Computed values

With r2SCAN+rVV10, we obtain for a Zn atom (in CH3Zn; bonded to C, and to 2 O of the surface) of the adsorbed product of the step O-H* + ZnMe2 → O-ZnMe* + CH4 on hydroxylated (0001) surface of wurtzite ZnO with 5.6 bridging OH groups per nm² (coverage 0.92 per nm²) (remark: the slab has an unscreened polarization field; the product may have lower forms) a bond length d(Zn-C) of 1.94 angstrom, a shortest Zn(adsorbate)–O(surface) bond length of 1.85 angstrom, a longest Zn–O bond length to the surface of 2.04 angstrom and a vertical position with respect to the top non-H surface atom prior to adsorption of 1.5 angstrom. Calculations on a 5-layer stack of H-MoTe2 in AbA BcB CaC BcB CaC stacking (sites lettered from the bottom, anions in capitals) with rev-vdW-DF2 (remark: not checked against measurements) yield a theoretical band-gap energy of 0.8 eV. With transition-state theory on CCSD(T)//PBE0-D3(BJ) with Lindemann falloff, we obtain for the gas-phase reaction Al(CH3)Cl2 → AlCl + CH3Cl (remark: the same calculation in ωB97M-V missed its lab check on main-group rates) a log10 of the rate coefficient in s⁻¹ at 300 °C with N₂ as bath gas at 100 Pa of -26.2. Calculations on a Ga atom (bonded to 4 O; 3.21 Å from the defect) at an O vacancy holding one H (charge +1; as H on metal; the missing O was bonded to 2 In and 2 Zn; nearest metals Zn at 1.9 Å, In at 2.0 Å, Zn at 2.3 Å, In at 2.4 Å and Ga at 3.4 Å) in amorphous InGaZnO₄ cooled from the melt at 3 K/ps with r2SCAN (remark: not checked against measurements; a learned potential made the glass; without the cell's charged background, about 0.2 eV higher per unit of positive charge; with the core hole its sign may differ) yield a Ga 1s BE shift (initial state only) vs. mean Ga BE of the defect-free film of -0.07 eV and an initial-state Ga 1s core-level binding energy shift relative to the same atom in the defect-free structure of 0.02 eV. With PBEsol on r2SCAN geometries, we obtain for Cd in solid solution in RuSi in Pm3̄m (rich limits set by the pure elements or spontaneous vacancies, ignoring other compounds) (remark: the same calculation in r2SCAN missed its lab check; may not be converged with the cell's size; this route is in doubt) a Ru-rich equilibrium activation enthalpy of diffusion via V_Ru, with its most stable site as the zero of energy of 7.73 eV, an equilibrium activation energy for diffusion by the Si vacancy mechanism, relative to its most stable site (Ru-rich limit) of 2.37 eV, an equilibrium activation energy for diffusion by the Ru vacancy mechanism, relative to its most stable site (Si-rich limit) of 4.97 eV and a Si-rich equilibrium activation enthalpy of diffusion via V_Si, with its most stable site as the zero of energy of 3.29 eV. Calculations on a single Nb adatom on bare CoSi2(111), ending in a Si-Co-Si trilayer with transition-state theory on rev-vdW-DF2 with r2SCAN+rVV10's prefactor (remark: the same calculation in r2SCAN+rVV10 missed its lab check on barriers) yield a hopping rate per path in the easiest direction at 25 °C of 1.9e-23 s⁻¹, a hopping rate per path in the easiest direction at 100 °C of 2.7e-16 s⁻¹, a hopping rate per path in the easiest direction at 250 °C of 3.7e-08 s⁻¹ and a hopping rate per path in the easiest direction at 400 °C of 0.0012 s⁻¹. With r2SCAN, we obtain for a Ga atom (with a share of the trapped electrons; neighbours O at 1.89, 1.93 and 1.95 Å; nearest metal Zn at 2.55 Å; 2.29 Å from the defect) at interstitial H (charge -1; as a hydroxyl; nearest metals Ga at 2.3 Å, Zn at 2.3 Å, Zn at 2.6 Å, Zn at 2.7 Å and Zn at 2.8 Å) in a-In–Ga–Zn–O with cation ratio In:Ga:Zn = 1:3:6 (remark: not checked against measurements; a learned potential made the glass; metals trap two of the electrons, and in HSE06 such forms are almost never as stable as charge +1; without the cell's charged background, about 0.2 eV higher per unit of positive charge; with the core hole its sign may differ) a Ga 1s BE shift (initial state only) vs. mean Ga BE of the defect-free film of 0.04 eV and an initial-state Ga 1s core-level binding energy shift relative to the same atom in the defect-free structure of -0.05 eV. Calculations on gaseous WO2(NEt2)2 (name: bis(diethylamido)dioxotungsten) with binary-encounter-Bethe (BEB) theory on Hartree-Fock orbitals with an ωB97M-V threshold (remark: not checked against measurements) yield a peak electron-impact total ionization cross section (TICS) of 30.6 Å² and an electron energy E_max at peak ionization cross section of 82 eV. With HSE06//r2SCAN+rVV10, we obtain for a single C adatom on monolayer WS2 (remark: the same calculation in r2SCAN+rVV10 missed its lab check on barriers; assumes that the spin changes freely along the path) a lowest hopping diffusion barrier of 0.788 eV. Calculations on an O atom (in C2H6GaO3; bonded to 2 O) of the adsorbed product of the step O-GaMe2* + O3 → O-GaMe(OOOMe)* (earlier: GaMe3 binds at O-H and loses Me as CH4) on low-cristobalite SiO₂ (101) facet terminated by single silanols at 4.9/nm² (coverage 0.61 per nm²) with r2SCAN+rVV10 (remark: the product may have lower forms) yield a length of the shortest oxygen–oxygen bond of 1.43 angstrom, a largest bond length d(O–O) of 1.44 angstrom and a vertical position with respect to the top non-H surface atom prior to adsorption of 2.3 angstrom. Calculations on a surface Mo atom (bonded to 10 Mo, and to Hf of the adsorbate; 0.1 Å below the adsorbate-free surface's top heavy atom) beside intact adsorbed Hf(OtBu)4 on clean Mo(110) (coverage 0.65 per nm²) with PBEsol ΔSCF on r2SCAN+rVV10 geometries (remark: its lab check passed, but had no case like this) yield a Mo 3d5/2 BE (vs. EF, one-point calibration to experiment) of 227.42 eV and a binding energy offset of the molybdenum 3d5/2 photoemission peak from the substrate's own peak of -0.47 eV. Calculations on the splitting of the Si–N linkage of Si(NH₂)F₂-N(SiH₃)₂ (a molecular model of silicon nitride) by a pair of HF molecules in aqueous media (3 further explicit waters, etchant at 1 mol/L, its parts already together, associative path) with ωB97M-V/C-PCM//B3LYP-D4 (remark: this method missed its lab check) yield a relative Gibbs energy of TS4 (Si-N bond breaking, 25 °C, separated reactants set to zero) of -70.1 kJ mol⁻¹ and a relative Gibbs energy of the post-reaction complex (25 °C, separated reactants as zero) of -110.7 kJ mol⁻¹. Calculations on polar orthorhombic (Pca21) ZrO2 with Nd on 6.25% of the cation sites and compensating vacancies on 1.56% of the O sites (clamped to the polar phase's (001) plane at -2% biaxial strain, in its own lowest orientation, one quasi-random Zr30Nd2O63 cell) with PBEsol (remark: not checked against measurements) yield an energy above the polar Pca2_1 film of -22.4 meV per formula unit. Calculations on a complex of substitutional Si on the Hf site and substitutional Si on the Hf site (SiHf–SiHf) in HfZrO₄ in Pc (polar orthorhombic phase, Hf and Zr in alternate (001) planes, charge -1, spin 1/2, about C1 symmetry, nucleus: Hf with 7 O at 2.04 to 2.33 Å, 3.53 Å from the atom with the most spin) with HSE06 (remark: hardly checked against measurements for such a metal; this charge is never the stable one; the isotropic part lacks core polarization) yield a smallest-magnitude principal value of the ¹⁷⁷Hf hyperfine tensor of 6.90 MHz, a ¹⁷⁷Hf HFC principal value Aii (second largest in magnitude) of 7.80 MHz and a hafnium-177 hyperfine interaction tensor eigenvalue farthest from zero of 8.08 MHz. Calculations on monoclinic HfO₂ (P21/c) alloyed with Sr and W at 6.25% and 6.25% of the metal sites, respectively (stress-free, one quasi-random Hf28Sr2W2O64 cell) with LDA (remark: not checked against measurements) yield a shortest edge length of the pseudo-cubic unit cell of 5.075 angstrom, an intermediate pseudocubic lattice parameter of 5.170 angstrom and a max(apc, bpc, cpc) of 5.218 angstrom. With r2SCAN, we obtain for vacant O site in amorphous Ga–Zn oxide (Ga:Zn = 1:5) (28 sampled sites that can trap electrons, Fermi level at the conduction band minimum) (remark: a learned potential made the glass; not checked against measurements) a proportion of sites with a stable charge of 0 of 54 % and a proportion of sites with a stable charge of +2 of 46 %. With optB88-vdW//rev-vdW-DF2, we obtain for AlH(CH₃)₂ adsorbed on the Al-terminated (110) face of Al₃Ti after preadsorption of 8.6 CH₃ species per nm² (1.4 nm² cell) (remark: the same calculation in rev-vdW-DF2 missed its lab check on clean surfaces; an adsorbed state may be short-lived; the layer has a lower arrangement that the search missed; the layer is metastable; it binds differently on the clean surface) a change in adsorbate binding energy from the clean surface (positive = weakened, negative = strengthened) of 0.81 eV. With r2SCAN, we obtain for an O atom (bonded to 4 In; 2.94 Å from the defect) at an O vacancy (charge 0; the missing O was bonded to 3 In and 1 Ga; nearest metals In at 1.5 Å, Ga at 1.8 Å, In at 2.3 Å, In at 2.4 Å and Zn at 3.0 Å) in a-In–Ga–Zn–O with cation ratio In:Ga:Zn = 3:1:2 (remark: such values missed their lab check; a learned potential made the glass; it may ionize in a larger cell) an oxygen-17 quadrupolar coupling C_Q of -2.46 MHz and a ηQ of 0.58. With r2SCAN+rVV10 with HSE06 band edges, we obtain for an interstitial N atom (Nᵢ) in Al₂SbAs in P4̄m2 (an ordered alloy) (remark: a lower state may be missing; spin-orbit coupling matters here, and is left out) a (0/+1) donor level above the valence band of 0.35 eV, a donor ionization energy (0/+1) of 0.98 eV, a (-2/0) transition level above the valence band of 0.93 eV and a (-2/0) transition level below the conduction band of 0.40 eV. Calculations on N₂H₄ on Ir(111) with 2.9 preadsorbed CH₂CHCH₂ per nm² (1.03 nm² cell) with RPBE//rev-vdW-DF2 (remark: the same calculation in rev-vdW-DF2 missed its lab check on clean surfaces) yield an adsorption energy, with more negative values meaning stronger binding of 0.08 eV and a change in adsorbate binding energy from the clean surface (positive = weakened, negative = strengthened) of 0.82 eV. Calculations on the reaction SnH4(g) → SnH3* + H* (dissociative adsorption) at the two atoms of one dimer (bare Si and bare Si) on bare Si(001)-2×1 surface (2.36 nm² cell) with RPBE//r2SCAN+rVV10 (remark: r2SCAN+rVV10 missed its lab check on barriers; a barrierless path may exist) yield an energy barrier measured from the adsorbed state of -0.10 eV and an overall reaction barrier, maximum energy rise from any state to a subsequent state of 0.00 eV. With HSE06 on r2SCAN geometries, we obtain for an O atom (bonded to 1 In, 1 Ga and 1 Zn; 2.75 Å from the defect) at an O vacancy holding one H (charge +1; as H on metal; the missing O was bonded to 2 In, 1 Ga and 1 Zn; nearest metals In at 2.0 Å, In at 2.1 Å, Ga at 2.7 Å, Zn at 2.9 Å and Zn at 3.0 Å) in a-In–Ga–Zn–O with cation ratio In:Ga:Zn = 3:2:1 (remark: such values missed their lab check; a learned potential made the glass) an oxygen-17 quadrupolar coupling C_Q of 4.83 MHz. Calculations on a complex of a substitutional Be impurity and a substitutional O impurity (BeC–OC) in diamond (C) (charge -1, spin 1/2, about Cs symmetry) with DD-PBE0 on HSE06 geometries yield a total spin population on the Be atoms of 0.00 electrons, a total spin population on the C atoms of 0.90 electrons and a total spin population on the O atoms of 0.10 electrons. With LAK on r2SCAN geometries, we obtain for an O atom (bonded to 3 Ga; 3.71 Å from the defect) at an O vacancy holding one H (charge +1; as H on metal; the missing O was bonded to 3 Ga; nearest metals Ga at 1.8 Å, Ga at 2.1 Å, Ga at 2.4 Å, Ga at 3.2 Å and Ga at 3.5 Å) in amorphous Ga₂O₃ (a-Ga₂O₃) (remark: such values missed their lab check; a learned potential made the glass) an oxygen-17 quadrupolar coupling C_Q of 4.97 MHz. Calculations on the etch step *TiCl + HCl(g) → *TiCl-Cl + H (on 1 O) (HCl splitting its H-Cl bond; once the site has reacted with 1 HCl) on adsorbate-free anatase TiO₂(001) (1.28 nm² cell) with r2SCAN+rVV10 (remark: not checked against measurements; a barrierless path may exist; a higher saddle may lie on the way; the saddle covers only a later part of the step; the surface is metastable, as it has a lower form) yield an energy barrier from the adsorbed state of 0.37 eV, an ETS − E_separated reactants of -0.01 eV and an overall activation energy, taken as the largest climb from any state to a later one of 0.37 eV. Calculations on an O atom (bonded to 1 Al at 1.78 Å and 2 Ga at 1.87 to 2.08 Å; 2.1 Å from the defect's centre; 0.4 Å into the amorphous Al2O3 from the interface) at a Ga dangling bond (backed by two As and one O) (charge -1; 0.1 Å into the GaAs from the interface) in a stack of Al2O3 on Ga-terminated GaAs(001) with r2SCAN ΔSCF on HSE06 geometries (remark: atoms' shifts narrowly missed their lab check; one small model of the interface) yield a ΔBE(O 1s) vs. the interior mean of defect-free amorphous Al₂O₃ of -2.10 eV. With r2SCAN, we obtain for an In atom (bonded to 6 O; 3.41 Å from the defect) at interstitial H (charge -1; as H on metal; nearest metals In at 1.9 Å, In at 2.1 Å, In at 2.9 Å, In at 3.3 Å and In at 3.4 Å) in amorphous In₂O₃ (a-In₂O₃) (remark: such values missed their lab check, which had only other elements; a learned potential made the glass; usually not the lowest form at this charge; the sign means little, as η is near 1) a C_Q (e²qQ/h) of ¹¹⁵In of -128 MHz and a ηQ of 0.97. Calculations on an O atom (bonded to 2 In and 2 Zn; 3.68 Å from the defect) (the lower in coupling of 2 such) at interstitial H (charge -1; as a hydroxyl; nearest metals Zn at 2.5 Å, Zn at 2.8 Å, In at 2.8 Å, In at 2.8 Å and Zn at 2.8 Å) in amorphous In-Ga-Zn oxide (In:Ga:Zn = 5:1:3) with HSE06 on r2SCAN geometries (remark: such values missed their lab check; a learned potential made the glass; it may ionize in a larger cell; metals trap two of the electrons, and in HSE06 such forms are almost never as stable as charge +1; includes a lasting rearrangement of the glass; the sign means little, as η is near 1) yield an oxygen-17 quadrupolar coupling C_Q of -2.85 MHz. With r2SCAN+rVV10, we obtain for a substrate-free ZrO₂ film with a thickness of 6 cation layers, cut parallel to the (100) plane of the polar Pca21 crystal (polar axis c, 1×2 cell, bare, doped with 1 Ce for Zr per 51 Å² cell, dopants in the outermost cation layer) (remark: this method missed its lab check; the doped film is only metastable with the dopants in the middle) an E(Ce at site) − E(Ce at mid-film), negative if favorable of -0.704 eV per Ce. With r2SCAN+rVV10, we obtain for a Si atom (in Cl3Si; bonded to 3 Cl, and to Ti of the surface) of the adsorbed product of the step SiCl3* → SiCl2* + Cl* (earlier: Si2Cl6 dissociates at its bond to SiCl3; SiCl3 = trichlorosilyl) on bare TiN(100) (coverage 0.86 per nm²) (remark: the program warned about the relaxation's electronic state; the product may have lower forms) a length of the shortest silicon–chlorine bond of 2.07 angstrom, a longest Si–Cl bond length of 2.19 angstrom, a d(Si–Ti_surf) of 2.62 angstrom and a vertical position with respect to the top non-H surface atom prior to adsorption of 2.4 angstrom. Calculations on a complex of substitutional Si on the Hf site and substitutional Si on the Hf site (SiHf–SiHf) in monoclinic HfO₂ in P2₁/c (net spin 0 μB at charge 0 and 1 μB at charge -1) with HISS (remark: one charge is never the lowest (negative U); one vibration describes it poorly; other motions may carry the capture; the host also self-traps holes; from an extrapolated curve; such barriers missed their lab check, and real ones can be far lower) yield an Eb (Marcus), hole capture, q = -1 of 0.58 eV. Calculations on the (0001) surface of β-Si₃N₄ carrying 6.0 fluorine atoms and 6.0 NH groups per nm², following HF adsorption to a coverage of 4.0 nm⁻² (1.50 nm² cell) with rev-vdW-DF2//r2SCAN+rVV10 (remark: a rebuilt layer, which a real surface needn't reach) yield a change in the vacuum level from the unmodified surface, with potentials aligned deep in the slab of -0.31 eV.